LAK on r²SCAN geometries gives an H atom (of a hydroxyl; nearest O at 0.975 and 1.90 Å; its O has Zn at 1.97 Å (which has 4 O), In at 2.22 Å (5 O), In at 2.46 Å (3 O)) at interstitial H (charge -1; as a hydroxyl; nearest metals Zn at 2.5 Å, In at 2.5 Å, In at 2.6 Å, Zn at 2.6 Å and In at 3.6 Å) in InGaZnO4 (amorphous, low density, 5.24 g/cm³) (remark: such values missed their lab check, which had only other elements; a learned potential made the glass; metals trap two of the electrons, and in HSE06 such forms are almost never as stable as charge +1; includes a lasting rearrangement of the glass) a quadrupole coupling C_Q of ²H of 0.265 MHz and a field-gradient asymmetry η of 0.05.